First-principles data

| Crystal | Space group | Theory | Rigidity modulus [GPa] | Young modulus [GPa] |
|---|---|---|---|---|
| Hf6WO6N6 | R-3 | DFT (r2SCAN) | 108 | 283 |